DFT-r2SCAN run on Nd2Ru2SnC [Immm] finished: density = 8.04 g/cm³, energy above competing phases = 23 meV/atom, states at Fermi level = 0.26 per eV per atom
r2SCAN+rVV10 run on perovskite CsCaCl3 finished: density = 3.00 g/cm³, energy above competing phases = -19 meV/atom, cohesive energy = 4.08 eV/atom; vs lab value: density 2.9 g/cm³